formula; symmetry; case; theory; calculated VBM–CBM gap [eV]
Ti4NiCo; P4/mmm, No. 123; -; SOGGA; 0.00
Zr2Fe3Si (10-10) surface; P6_3/mmc, No. 194; 12.8 Å thick film; HISS; 0.00
Fe3Co4 (001) surface; I4/mmm, No. 139; 9.8 Å thick film; AM05; 0.00
ZrNiCuAl (110) surface; F-43m, No. 216; 6.5 Å thick film; HSE12s; 0.00